Simulation summary

| Compound | Space group | Case | Theory | Result |
|---|---|---|---|---|
| B2 RuAl | Pm-3m | -1% biaxial strain in the (001) plane | r2SCAN meta-GGA | product of resistivity and electron mean free path in the ab plane 5.481 10⁻¹⁶ Ω m²; (ρλ)_c 5.595 10⁻¹⁶ Ω m²; strain energy per atom 3.088 meV atom⁻¹; average in-plane stress (tensile positive) -3.775 GPa |
| W2Al3 | I4/mmm | - | r2SCAN meta-GGA | product of resistivity and electron mean free path in the ab plane 12.06 10⁻¹⁶ Ω m²; (ρλ)_c 17.53 10⁻¹⁶ Ω m²; polycrystalline Poisson's ratio ν (Hill average) 0.309 |
| yttrium hypocarbide | R$\bar{3}$m, #166 | -3% uniaxial strain along [0001] | DFT (PBEsol) | product of resistivity and electron mean free path in the ab plane 14.61 10⁻¹⁶ Ω m²; strain energy per atom 6.555 meV atom⁻¹; axial stress under uniaxial loading (tensile positive) -3.176 GPa |
| gamma-titanium monoaluminide | P4/mmm, #123 | at 20 GPa | r2SCAN meta-GGA | product of resistivity and electron mean free path in the ab plane 7.464 10⁻¹⁶ Ω m²; (ρλ)_c 9.725 10⁻¹⁶ Ω m² |